Simulation summary

We ran r²SCAN on Fe2Mn2GeN5 (C2) and found that its largest atomic moment is 3.23 μB, its magnetisation is 0.00 T and its size of the spin polarisation at Fermi level is 0.0 %.

We ran r²SCAN on SnAuF8 (Cm) and found that its formation energy is -1.79 eV per atom.

When MgNaSiAs4P (I-4) is calculated with r²SCAN, the formation energy is -0.25 eV per atom.

We ran r2SCAN+U on Cr2NaF6 (P2_1) and found that its density is 3.45 g/cm³ and its energy above competing phases is 33 meV/atom.